Computed values

A surface O atom (bonded to 2 Hf, and to Si of the adsorbate; 0.1 Å above the adsorbate-free surface's top heavy atom) beside reacted Si(OEt)4 (split into C6H15O3Si (on Hf and O) and C2H5O (on Hf)) on clean monoclinic HfO2(001) surface (surface concentration Γ = 0.95 nm⁻²) was studied in r2SCAN+rVV10 (remark: the surface is metastable, as it has a lower form; other products may be lower), where its shortest bond length O-Hf equals 2.07 Å, its longest bond length O-Hf equals 2.60 Å and its bond length O-Si (to the adsorbate) equals 1.59 Å.